r²SCAN gives CsNaSn2 in P21/c a volume per atom of 40 Å³/atom.